Calculated properties

Crystal & System & Theory & Remark & Initial-state part of the Zr 3d5/2 shift (relative to the substrate's own line) [eV] \\
\hline
clean ($\bar{1}$11) face of ZrO$_{2}$ in the monoclinic phase & surface Zr atom (bonded to 6 O and H, and to C of the adsorbate; 1.5 Å below the adsorbate-free surface's top heavy atom) beside intact adsorbed Zr(NEtMe)4, coverage 0.75 per nm² & r2SCAN ΔSCF on r2SCAN+rVV10 geometries & its lab check passed, but had no case like this; less sure for a transition metal in a compound & -0.04 \\